DFT results

Within PBEsol on HSE06 geometries, Na on Ga's site in wurtzite GaN (P63mc) (charge -1, spin 1/2, about Cs symmetry, nucleus: Ga with 4 N at 1.94 to 1.96 Å, 3.44 Å from the atom with the most spin, mean of 2 alike) (remark: the isotropic part lacks core polarization) is found to have an isotropic ⁶⁹Ga hyperfine coupling a of -6.72 MHz and an axial ⁶⁹Ga hyperfine coupling b (A∥ = a + 2b) of 0.28 MHz. Within PBEsol on HSE06 geometries, a Ga monovacancy (VGa) in beta-Ga2O3 (charge +1, spin 1, on the Ga site with 4 O at a mean 1.84 Å, about C1 symmetry, nucleus: Ga with 6 O at 1.91 to 2.08 Å, 1.99 Å from the atom with the most spin) (remark: a lower, rearranged state exists; the state is in doubt; the isotropic part lacks core polarization) is found to have an isotropic ⁶⁹Ga hyperfine coupling a of -43.6 MHz and an axial ⁶⁹Ga hyperfine coupling b (A∥ = a + 2b) of -0.27 MHz.